First-principles data

r2SCAN+rVV10 run on monolayer cadmium chloride stacked on monolayer molybdenum trioxide finished: interface dipole Δ = -0.0124 eV
r2SCAN+rVV10 run on Fd-3m La2Sn2O7(100) on Fm-3m KF(100) finished: interface dipole Δ = 1.28 eV
r2SCAN+rVV10 run on barium hexafluoronickelate(IV) (10-10) covered by tetragonal hafnium oxide (001) finished: interface dipole Δ = 0.506 eV
r2SCAN+rVV10 run on germanium (100) covered by magnesium oxide (100) finished: interface dipole Δ = -0.234 eV